Formula	Space group	Case	Method	Remark	Result
cubic diamond (C)	-	complex of substitutional Mg and substitutional O, most stable configuration of each charge state	DD-r2SCAN	-	lowest principal value of the force dipole tensor at defect charge q = -2, Fermi level at the top of the valence band (positive when it dilates the crystal) 18.1 eV; elastic dipole P_mid (intermediate eigenvalue, positive for outward expansion of the crystal), charge -2, EF = VBM 29.5 eV; maximum principal elastic dipole, charge -2, EF − E_VBM = 0 (positive for expansion) 61.7 eV
SiC	P63mc	Si-site Cr at the Si-core 30° partial (Shockley type, basal plane), 4H polytype, Burgers vector 1/3⟨1-100⟩, line along ⟨11-20⟩, glide plane (0001), core structure: glide set, with its core atoms paired along the line, one defect per 12.3 Å of line	HSE06 on r2SCAN geometries	not checked against measurements	ε(-1/-2) − E_VBM in the bulk 3.04 eV
In-Ga-Zn oxide (amorphous, 5:1:6 metal atomic ratio)	-	O atom (neighbours Zn at 1.95 Å (which has 4 O), Zn at 2.18 Å (5 O), Zn at 2.21 Å (5 O), In at 2.29 Å (6 O)), pristine, quenched model 5, 1 eV broadening, energies calibrated against the measured ZnO peak	r2SCAN with a full core hole	not checked against measurements; a learned potential made the glass	O K-edge absorption cross section at the 1st of 3 peaks 0.98 Mb; oxygen K-edge photoabsorption cross section at peak 2 of 3 0.82 Mb; peak absorption cross section σ_peak at the oxygen K edge (3rd peak out of 3) 0.33 Mb
amorphous In-Ga-Zn oxide (In:Ga:Zn = 2:3:1)	-	Ga atom (neighbours O at 1.84, 1.85 and 1.85 Å; H at 1.61 Å; nearest metal Ga at 3.08 Å; 1.61 Å from the defect) at an O vacancy holding two H (charge 0; as two H on metals; the missing O was bonded to 1 In and 2 Ga; nearest metals Ga at 1.8 Å, In at 2.2 Å, Ga at 2.4 Å, Ga at 3.4 Å and Ga at 3.8 Å)	HSE06 on r2SCAN geometries	such values missed their lab check; a learned potential made the glass	⁷¹Ga quadrupolar coupling constant C_Q 7.1 MHz; quadrupolar asymmetry 0.45
InGaZnO4 (amorphous, low density, 5.53 g/cm³)	-	In atom (bonded to 5 O; 2.97 Å from the defect) at interstitial H (charge +1; as a hydroxyl; nearest metals Ga at 2.3 Å, Zn at 2.3 Å, Zn at 2.7 Å, Ga at 2.8 Å and In at 3.0 Å)	HSE06 on r2SCAN geometries	such values missed their lab check, which had only other elements; a learned potential made the glass	C_Q (e²qQ/h) of ¹¹⁵In -55 MHz
SiH3OC(CH3)(CHC(CH3)(O))* → SiH3* + acac* on Ru(10-11)	-	acac: acetylacetonate	harmonic transition-state theory on r2SCAN+rVV10//rev-vdW-DF2	the same calculation in rev-vdW-DF2 missed its lab check on barriers; a lower, chelated state may have been missed; the path may rise further; it probably has a faster way to split; only an estimate, as no saddle converged	log₁₀ of the forward rate constant kf (s⁻¹) at 200 °C 11.8; log₁₀ of the forward rate constant kf (s⁻¹) at 300 °C 12.0; log₁₀ of the forward rate constant kf (s⁻¹) at 400 °C 12.1
the reaction Al(CH3)2Cl* → Al(CH3)2* + Cl* on Al-terminated Al3Ti(110) precovered with 3.6 N(CH3)2 per nm²	-	1.4 nm² cell	r2SCAN+rVV10//rev-vdW-DF2	the same calculation in rev-vdW-DF2 missed its lab check on clean surfaces' barriers; the layer rearranges into a higher form than its reference, and a lower one may exist; it binds differently on the clean surface; the clean surface's value is doubtful	TS energy shift, covered minus clean surface, gas-referenced 1.00 eV
Sb solute atom at the [1-10]-axis Σ3 symmetric tilt CSL boundary on the (112) plane of bcc Mo	-	0.73 nm² per solute atom	DFT-PBEsol	the same calculation in r2SCAN missed its lab check	E_seg,min (from a bulk Mo substitutional site, negative if bound) -0.30 eV
gas-phase dissociative ionization e⁻ + SbH2(NHtBu) → SbH2⁺ + NHtBu + 2 e⁻	-	-	B2GP-PLYP-D3(BJ)//ωB97X-D3(BJ)	not checked against measurements	thermochemical threshold Eth(0 K) 10.96 eV
Si2H6* dissociation to SiH3SiH2* + H* on the (111) face of Si-terminated NiSi2 carrying 5.2 CH2CHCH2 per nm²	-	surface cell area 1.15 nm²	optB88-vdW//rev-vdW-DF2	the same calculation in rev-vdW-DF2 missed its lab check on clean surfaces' barriers; the layer has a lower arrangement that the search missed; the surface itself rearranges; counts from the reactant's rearranged layer; the search may have missed a lower arrangement of the layer	ETS relative to the gas-phase reactant 1.10 eV; TS energy shift, covered minus clean surface, gas-referenced 0.94 eV
SiH2(NHtBu)2 adsorbed on W(110), with half a layer of O in threefold hollows (2×1)	-	associative (non-dissociative) adsorption at 0.59 nm⁻²	rev-vdW-DF2	not checked against measurements; at best metastable, as a reacted form is lower in r2SCAN+rVV10	adsorption energy, negative when adsorption is favourable -1.25 eV
As2Se3 with an amorphous structure	-	one CH4 molecule	PBE0-D3(BJ) on r2SCAN+rVV10 geometries	not checked against measurements; a learned potential made the glass; in some cells one of the path's saddles is unconfirmed, so the barrier may be too low, or a lower path may be missing	activation energy for permeation, from the gas phase to the top of the easiest path through the glass (median of 5 cells) 0.87 eV; migration barrier from the lowest-energy site to the highest saddle point on the most favorable path through the glass, median across 5 simulation cells 1.08 eV
initially bare m-HfO2(-111) in which O has been exchanged for S, 6.9 per nm²	-	recoil ejection of Hf from the surface, Hf sitting 1.21 Å below the top atom, 5-fold coordinated to substrate S, kicked straight out along the normal, lateral cell area 1.31 nm², 0 K	RPBE on r2SCAN geometries	not checked against measurements	unrelaxed binding energy of Hf (cost of removal as a neutral atom, all atoms fixed) 15.11 eV
Cu	Fm-3m	Br atom adsorption on the (111) surface, surface: vicinal (332) (unreconstructed), step: B (close-packed, triangular microfacet), terrace width: 11.7 Å, coverage: 1 Br/7.6 Å of step, site: mid-terrace hcp hollow, coordination: 3 Cu_terrace	DFT-PBEsol	converged only to about 0.04 eV	work function change relative to the clean surface 0.02 eV
Si2CN4	Aea2	interstitial P, with the pure elements as reservoirs	DFT-HSE06	a lower state may be missing; not checked against measurements	ΔHf (EF = E_VBM + Eg/2) 3.35 eV; lowest-formation-energy charge state at midgap -1 e; formation energy E_f of the defect with charge +3 for a Fermi level at the top of the valence band -0.60 eV; formation energy E_f of the defect with charge +1 for a Fermi level at the top of the valence band 1.23 eV; formation energy E_f of the defect with charge 0 for a Fermi level at the top of the valence band 3.51 eV; formation energy E_f of the defect with charge -1 for a Fermi level at the top of the valence band 6.24 eV
F replacing O in a stack of amorphous HfO2 and amorphous SiO2 between TiN(001) electrodes, O excess 1.7 nm⁻²	-	5.4 Å from the electrode's outer plane at interface 1 (with the amorphous HfO2), in the amorphous HfO2, at a site bonded to 4 Hf, 8.6×10¹³ per cm²	DFT-HSE06	one site in one model; includes another atom's leaving its site; includes a wider rearrangement of the stack; not checked against measurements	E_form (EF = electrode Fermi level, μ referenced to molecular F2 and O2) -0.42 eV